Computed values

Crystal  Functional  Remark  Result
amorphous Zr0.61Ti0.39O2  r²SCAN+rVV10  a learned potential made the glass  mass density (ρ) 4.986 g/cm^3; E 143 GPa; mean cation coordination number 6.31; average bond length 2.070 Å; formation energy E_f -3.53 eV per atom
amorphous Se56S31Ge13  r2SCAN  a learned potential made the glass  static dielectric constant 6.62
amorphous Te57Si37As6  r²SCAN with HSE06's shift  a learned potential made the glass; this method failed a lab check: Tauc gap, between like materials  computed Tauc optical gap 1.13 eV
amorphous Si0.57Al0.3Y0.13O1.41N0.25  r²SCAN+rVV10  a learned potential made the glass  mass density (ρ) 3.025 g/cm^3; E 108 GPa; mean cation coordination number 4.39; average bond length 1.828 Å; formation energy E_f -2.81 eV per atom
amorphous SiO2-La2O3-TiO2 (21.2 mol% La2O3 and 15.8 mol% TiO2, balance SiO2)  r²SCAN with HSE06's shift  a learned potential made the glass  computed Tauc optical gap 4.96 eV; refractive index at 633 nm 1.816
amorphous Si60B40 oxynitride with 38% N  r²SCAN with HSE06's shift  a learned potential made the glass  computed Tauc optical gap 5.57 eV; refractive index at 633 nm 1.651
amorphous Ta0.45Si0.35La0.2O1.29N0.55  a learned potential  -  mass density (ρ) 6.039 g/cm^3; atom density 70.21 atoms/nm³; mean cation coordination number 5.334
amorphous SrO/Al2O3-doped SiO2 (8.6 mol% SrO and 7 mol% Al2O3)  r2SCAN  a learned potential made the glass  static dielectric constant 5.07